DFT-r2SCAN run on cotunnite HfO2 [Pnma, No. 62], under uniaxial strain of -1% in the [010] direction finished: lowest Γ-point phonon frequency excluding acoustic modes (imaginary reported as negative) = 85.83 cm⁻¹, orientationally averaged electronic relative permittivity εr,∞ = 5.324, directionally averaged long-wavelength refractive index = 2.307 [experiment: unstrained HfO2 (phase not stated): electronic permittivity 4 (refractive index squared), refractive index 1.95 (infrared)]
DFT-r2SCAN run on rhombohedral Ga4AlAs3Sb2 [R3m, No. 160], +2.4% equibiaxial strain in (10-10) finished: lowest Γ-point phonon frequency excluding acoustic modes (imaginary reported as negative) = 39.27 cm⁻¹
SevenNet-l3i5+D3(BJ) (machine-learned potential) run on rhombohedral LaHBrI [R3m, No. 160] finished: lowest Γ-point phonon frequency excluding acoustic modes (imaginary reported as negative) = 68.58 cm⁻¹
DFT-r2SCAN run on orthorhombic BeZn3SeTe3 [Amm2, No. 38] finished: lowest Γ-point phonon frequency excluding acoustic modes (imaginary reported as negative) = 48.56 cm⁻¹, isotropic average of the lattice thermal conductivity tensor at room temperature = 13.64 W/(m·K), Tr(κL)/3 at room temperature with zero isotopic mass variance = 14.41 W/(m·K)
DFT-r2SCAN run on Mg4Sb2O [I4/mmm] finished: lowest Γ-point phonon frequency excluding acoustic modes (imaginary reported as negative) = 90.93 cm⁻¹
DFT-PBEsol run on rhombohedral Ge5SSe2Te2 [R3m, No. 160] finished: lowest Γ-point phonon frequency excluding acoustic modes (imaginary reported as negative) = 43.05 cm⁻¹
DFT-PBEsol run on BaIr2Ni [R-3m] finished: lowest Γ-point phonon frequency excluding acoustic modes (imaginary reported as negative) = 35.84 cm⁻¹
PET-OMat-S (machine-learned potential) run on orthorhombic MoPt2 [Immm, No. 71], under uniaxial strain of -1.5% in the [100] direction finished: lowest Γ-point phonon frequency excluding acoustic modes (imaginary reported as negative) = 98.88 cm⁻¹
DFT (LDA) run on hexagonal LiBaSb [P6_3/mmc, No. 194] finished: lowest Γ-point phonon frequency excluding acoustic modes (imaginary reported as negative) = 70.24 cm⁻¹
DFT-PBEsol run on rhombohedral RbIrS2 [R-3m, No. 166], lattice fixed to that of KIrS2 finished: lowest Γ-point phonon frequency excluding acoustic modes (imaginary reported as negative) = 93.11 cm⁻¹, orientationally averaged electronic relative permittivity εr,∞ = 9.444, directionally averaged long-wavelength refractive index = 3.073
PET-OMAD-S (machine-learned potential) run on monoclinic Ti5Al2 [C2/m, No. 12], under 12 GPa finished: lowest Γ-point phonon frequency excluding acoustic modes (imaginary reported as negative) = 177.7 cm⁻¹
optB88-vdW run on Ir2PdGa3 [P4/mmm] finished: lowest Γ-point phonon frequency excluding acoustic modes (imaginary reported as negative) = 42.53 cm⁻¹
DFT-HSE06 run on tetragonal RbIn2ClBr2 [I4/mmm, No. 139] finished: lowest Γ-point phonon frequency excluding acoustic modes (imaginary reported as negative) = 18.76 cm⁻¹
PET-OMat-S (machine-learned potential) run on hexagonal Au3Cu2In [P-6m2, No. 187] finished: lowest Γ-point phonon frequency excluding acoustic modes (imaginary reported as negative) = 35.57 cm⁻¹
PET-OMAD-S (machine-learned potential) run on CdSiP2 chalcopyrite, under uniaxial strain of +1% in the [100] direction finished: lowest Γ-point phonon frequency excluding acoustic modes (imaginary reported as negative) = 62.80 cm⁻¹
MACE-MPA-0 (machine-learned potential) run on rhombohedral Hf2Cr3Mn [R-3m, No. 166] finished: lowest Γ-point phonon frequency excluding acoustic modes (imaginary reported as negative) = 141.6 cm⁻¹
DFT-r2SCAN run on trigonal Al2NP [P3m1, No. 156], under 7.5 GPa finished: lowest Γ-point phonon frequency excluding acoustic modes (imaginary reported as negative) = 156.6 cm⁻¹
DFT-PBEsol run on Ca3CdO4 [Pmmm], -1.5% biaxial strain in the (001) plane finished: lowest Γ-point phonon frequency excluding acoustic modes (imaginary reported as negative) = 106.0 cm⁻¹, orientationally averaged electronic relative permittivity εr,∞ = 4.355, directionally averaged long-wavelength refractive index = 2.087
DFT-r2SCAN run on HfVGe4 [C2/m] finished: lowest Γ-point phonon frequency excluding acoustic modes (imaginary reported as negative) = 104.7 cm⁻¹
DFT-PBEsol run on monoclinic TiHfTaGe6 [P2, No. 3] finished: lowest Γ-point phonon frequency excluding acoustic modes (imaginary reported as negative) = 81.67 cm⁻¹
DFT-r2SCAN run on tetragonal CuAlSe2 [P4_2/m, No. 84], +2.25% equibiaxial strain in (001) (remark: doubtful: two programs disagree under PBEsol) finished: lowest Γ-point phonon frequency excluding acoustic modes (imaginary reported as negative) = 52.66 cm⁻¹
DFT-HSE06 run on tetragonal SrAgSi3 [I4mm, No. 107] finished: lowest Γ-point phonon frequency excluding acoustic modes (imaginary reported as negative) = 104.1 cm⁻¹
DFT-PBEsol run on orthorhombic HfVN2 [Pmmn, No. 59] (remark: not the ground state; doubtful) finished: lowest Γ-point phonon frequency excluding acoustic modes (imaginary reported as negative) = -234.2 cm⁻¹
DFT (LDA) run on tetragonal Ag2CdGeS4 [I-4, No. 82] finished: lowest Γ-point phonon frequency excluding acoustic modes (imaginary reported as negative) = 27.32 cm⁻¹